Computed values

Crystal	Space group	Case	experimental value	Theory	Result
ordered ZnS0.25Se0.5Te0.25	Cm, #8	-	-	DFT-PBEsol	electron effective mass 0.10 m_0
HfMoCSi	R3m, #160	-	-	DFT-PBEsol	mean density of states in a window of roughly ±0.2 eV centred on EF 0.442 states/eV per atom; mean Fermi speed 3.596 10⁵ m/s
ordered Zr0.5Ti0.5S1.5Se0.5	P3m1, #156	+3.6% [1-100]/[0001] shear strain	-	vdW-DF-C09	calculated band gap Eg 0.00 eV
Si3CGe2	P3m1, #156	under biaxial strain of -1.5% in the (10-10) plane	-	GFN1-xTB (tight binding)	mean density of states in a window of roughly ±0.2 eV centred on EF 0.070 states/eV per atom; strain energy -12.03 meV atom⁻¹; ⟨σ∥⟩ (tension positive) 0.213 GPa
cadmium tin magnesium oxide (Cd2SnMgO4)	Pmm2, #25	-	-	HSE06@PBE	calculated band gap Eg 1.51 eV
LaCuOSe	P4/nmm, #129	-	LaCuOSe (P4/nmm): hole mass 1.6 m_e (1.7e+21 carriers per cm³, 298 K, Mg-doped, degenerate p-type, epitaxial film, free-carrier absorption)	DFT-PBEsol	hole conductivity effective mass (directional harmonic mean) 0.539 m_0
lead zirconium niobium oxide (Pb2ZrNbO6)	P4mm, #99	-	-	DFT-PBEsol	mean density of states in a window of roughly ±0.2 eV centred on EF 0.434 states/eV per atom
GaAl2PAs2	Cm, #8	under biaxial strain of -0.75% in the (001) plane	-	DFT-PBE	atomic volume 22.4 Å³/atom